{"formula": "monoclinic Cd15Zn16AlPTe31", "sg": "Cm", "xc": "r2SCAN", "E_f [eV per atom]": -0.5}
{"formula": "Cs2BaSiO4", "sg": "C2/m", "xc": "LDA", "E_f [eV per atom]": -2.7}
{"formula": "(CO2)(BCl3)", "sg": "P63/mmc", "xc": "r2SCAN+rVV10", "E_f [eV per atom]": -1.2}
{"formula": "Bi3ScTa12O36", "sg": "Pm", "xc": "r2SCANh", "E_f [eV per atom]": -2.9}
{"formula": "monoclinic Sc2Te3", "sg": "C2/c", "xc": "r2SCAN", "E_f [eV per atom]": -1.4}
{"formula": "monoclinic K3ScF6", "sg": "C2/c", "case": "no spin", "xc": "r2SCAN+rVV10", "E_f [eV per atom]": -3.6}
{"formula": "tetragonal Ta2W2As", "sg": "P4/nmm", "xc": "r2SCAN", "E_f [eV per atom]": -0.2}
{"formula": "α-BeCl2", "sg": "Ibam", "xc": "HSE06+D3", "E_f [eV per atom]": -1.6, "experimental value": "formation enthalpy = -490.8 kJ/mol (orthorhombic, 298 K)"}